Simulation summary

Within derived from harmonic phonons (r2SCAN+U, with PBEsol+U's Born charges), alpha-NaFeO2 in R-3m is found to have a CV/V (r2SCAN+U, harmonic, T = 298 K) of 3.14 MJ/(m³·K). Within r2SCAN+rVV10, Li2CdZn in F-43m is found to have a plasma frequency anisotropy ωp,mid/ωp,max along the principal axes of 1. ZnMgSi in F-43m was studied in hybrid DFT (HSE06), where its ΔHf equals 0.05 eV/atom. Th2PoTe in Fm-3m was studied in r2SCAN+rVV10, where its ρ equals 11.30 g/cc, its ΔE vs. competing phases equals 8 meV per atom, its cohesive energy per atom equals 5.51 eV/atom and its electronic density of states at the Fermi level N(EF) equals 0.41 per eV per atom.